formula  case  functional  shortest bond length between an O atom of the adsorbate and an Al atom of the surface [Å]  maximum change in O–H bond length upon adsorption [Å]
OH adsorbed on chlorinated α-Al2O3(0001), with 5.1 terminal Cl and 5.1 bridging OH per nm²  not dissociated, surface concentration 0.73E14 cm-2  r2SCAN+rVV10  1.77  -0.009